1. gas-phase reaction RhF6 → RhF5 + F: r2SCAN+rVV10//PBE0-D3(BJ) (remark: not checked against measurements) reaction enthalpy Δ<sub>r</sub>H at T = 298 K 275.7 kJ mol⁻¹
2. the gas-phase reaction AlH2(Me-amd) → AlH + HMe-amd, HMe-amd: N,N'-dimethylacetamidine, Me-amd: N,N'-dimethylacetamidinate: ωB97M-V//PBE0-D3(BJ) (remark: not checked against measurements) reaction enthalpy Δ<sub>r</sub>H at T = 298 K 300.6 kJ mol⁻¹